Task: estimate the r2SCAN+rVV10 result for FrBi2Cl7 in Cmmm, no. 65.
Answer: electron effective mass along [001] 0.093 m_0, electron effective mass along the a axis 1.3 m_0 and conduction-band effective mass along b 1.8 m_0

Task: estimate the r2SCAN+rVV10 result for C14H10N2O5Zn in P2/c, no. 13.
Answer: conduction-band effective mass along b 1.5 m_0 and electron effective mass along [001] 3.5 m_0

Q: What does r²SCAN give for PuClF in P-6m2, no. 187?
A: The effective mass of electrons in the (001) plane is 46 m_0 and the electron effective mass along [001] is 1.6 m_0.

Task: estimate the r²SCAN result for chalcopyrite MgSiP2 in I-42d.
Answer: effective mass of electrons in the (001) plane 0.35 m_0 and electron effective mass along [001] 0.39 m_0

Task: estimate the r²SCAN result for Zr4ON3F5 in P2_1/c, no. 14.
Answer: conduction-band effective mass along b 0.81 m_0, effective mass of electrons at an angle of 3° to the normal of the ab plane 0.96 m_0 and effective mass of electrons at an angle of 3° to the crystallographic a axis 2.9 m_0

Q: What does r²SCAN give for Sr4Ti3IrO12 in P4/m, no. 83?
A: The effective mass of electrons in the (001) plane is 2.9 m_0.

Q: What does r2SCAN+rVV10 give for Ba2AtBr3 in P-4m2, no. 115?
A: The effective mass of electrons in the (001) plane is 0.41 m_0 and the electron effective mass along [001] is 0.44 m_0.

Q: What does r2SCAN+U give for TlMnCr2O8 in C2/m, no. 12?
A: The conduction-band effective mass along b is 5.8 m_0, the effective mass of electrons at an angle of 3° to the crystallographic a axis is 9.1 m_0 and the effective mass of electrons at an angle of 3° to the normal of the ab plane is 32 m_0.

Q: What does r²SCAN give for TlAgSO4 in P6_3, no. 173?
A: The effective mass of electrons in the (001) plane is 0.99 m_0 and the electron effective mass along [001] is 0.92 m_0.

Task: estimate the r2SCAN+U result for Co2TeO3 in C2/c, no. 15.
Answer: conduction-band effective mass along b 0.64 m_0, electron effective mass along [001] 0.66 m_0 and conduction-band effective mass along the bc-plane normal 1.4 m_0

Task: estimate the r2SCAN+rVV10 result for C4H3N3O4 in P21/c.
Answer: effective mass of electrons at an angle of 3° to the crystallographic a axis 6.0 m_0, conduction-band effective mass along b 9.2 m_0 and effective mass of electrons at an angle of 3° to the normal of the ab plane 36 m_0

Task: estimate the r²SCAN result for AgZnF4 in P21/c.
Answer: conduction-band effective mass along b 4.3 m_0

Q: What does r²SCAN give for Cs3LaAc2O6 in C2/m, no. 12?
A: The conduction-band effective mass along b is 0.50 m_0, the effective mass of electrons at an angle of 2° to the crystallographic a axis is 0.51 m_0 and the effective mass of electrons at an angle of 2° to the normal of the ab plane is 0.70 m_0.

Q: What does r²SCAN give for Bi14O16(SO2)(SO4)4 in C2, no. 5?
A: The conduction-band effective mass along b is 0.70 m_0, the effective mass of electrons at an angle of 5° to the normal of the ab plane is 1.1 m_0 and the effective mass of electrons at an angle of 5° to the crystallographic a axis is 4.5 m_0.

Task: estimate the r²SCAN result for TlMnPaO6 in P312.
Answer: effective mass of electrons in the (001) plane 6.7 m_0 and electron effective mass along [001] 4.7 m_0

Task: estimate the r²SCAN result for Cs2ThF6 in Immm, no. 71.
Answer: electron effective mass along the a axis 1.6 m_0, electron effective mass along [001] 3.1 m_0 and conduction-band effective mass along b 3.8 m_0

Q: What does r2SCAN+U+rVV10 give for KCoRhCl6 in C2, no. 5?
A: The effective mass of electrons at an angle of 7° to the normal of the ab plane is 5.2 m_0, the effective mass of electrons at an angle of 7° to the crystallographic a axis is 8.3 m_0 and the conduction-band effective mass along b is 9.5 m_0.

Task: estimate the r2SCAN+rVV10 result for Cs2HfCl4F2 in C2/m, no. 12.
Answer: effective mass of electrons along the ab-plane normal 1.7 m_0 and conduction-band effective mass along b 1.7 m_0

Q: What does r²SCAN give for K2TiSi3O9 in R3, no. 146?
A: The effective mass of electrons in the (001) plane is 47 m_0.

Task: estimate the r²SCAN result for Rb2AgZnF6 in I4/mmm, no. 139.
Answer: effective mass of electrons in the (001) plane 3.0 m_0 and electron effective mass along [001] 6.5 m_0

Task: estimate the r2SCAN+rVV10 result for Ta3SBr4Cl3 in P3m1, no. 156.
Answer: effective mass of electrons in the (001) plane 5.4 m_0 and electron effective mass along [001] 1.7 m_0

Q: What does r²SCAN give for RbNb3O8 in Pmmn, no. 59?
A: The electron effective mass along the a axis is 0.59 m_0 and the conduction-band effective mass along b is 0.86 m_0.

Task: estimate the r2SCAN+U+rVV10 result for Mn(CO3)(SO4) in P21/m.
Answer: conduction-band effective mass along b 0.32 m_0

Q: What does r2SCAN+rVV10 give for C26H19N3O6 in C2, no. 5?
A: The electron effective mass along [001] is 1.9 m_0.

Task: estimate the r2SCAN+rVV10 result for C5H9NO2 in P2_12_12_1, no. 19.
Answer: conduction-band effective mass along b 3.6 m_0, electron effective mass along the a axis 5.0 m_0 and electron effective mass along [001] 18 m_0

Task: estimate the r²SCAN result for Rb4B9S9 in P-1.
Answer: conduction-band effective mass 16° off the bc-plane normal 1.3 m_0, effective mass of electrons at an angle of 15° to the crystallographic c axis 2.3 m_0 and electron effective mass m_e* (7° off the b-axis) 5.6 m_0

Q: What does r2SCAN+rVV10 give for C13H8N2O5 in P-1, no. 2?
A: The effective mass of electrons at an angle of 20° to the crystallographic a axis is 5.2 m_0, the effective mass of electrons at an angle of 14° to [011] is 7.3 m_0 and the effective mass of electrons at an angle of 16° to [1−11] is 12 m_0.

Q: What does r2SCAN+rVV10 give for K3Ac2BiS6 in C2/m?
A: The effective mass of electrons along the ab-plane normal is 0.62 m_0, the electron effective mass along the a axis is 0.94 m_0 and the conduction-band effective mass along b is 0.97 m_0.

Q: What does r2SCAN+rVV10 give for RbKSiOSeS in P-1, no. 2?
A: The conduction-band effective mass 23° off the ac-plane normal is 0.29 m_0, the effective mass of electrons at an angle of 11° to [10−1] is 0.46 m_0 and the effective mass of electrons at an angle of 11° to [111] is 0.48 m_0.

Q: What does r2SCAN+rVV10 give for TlAgTeBr6 in P312, no. 149?
A: The effective mass of electrons in the (001) plane is 1.1 m_0 and the electron effective mass along [001] is 0.66 m_0.

Q: What does r2SCAN+rVV10 give for C13H14BrNO in P-1?
A: The effective mass of electrons at an angle of 10° to [11−1] is 2.9 m_0, the effective mass of electrons at an angle of 32° to [1−11] is 10 m_0 and the effective mass of electrons at an angle of 28° to [011] is 22 m_0.

Task: estimate the r²SCAN result for GaPO4·H2O in C2/c.
Answer: effective mass of electrons at an angle of 11° to [10−1] 0.46 m_0, conduction-band effective mass along b 0.51 m_0 and effective mass of electrons at an angle of 5° to [101] 0.54 m_0